Computed values

HISS predicts that Cd₄Hg₂S₃TeSe₂ [#8] (-1.2% biaxial strain parallel to (001)) has a theoretical smallest direct gap of 1.022 eV, an energy relative to the unstrained cell of 2.383 meV/atom and a mean in-plane stress, positive in tension of -1.158 GPa.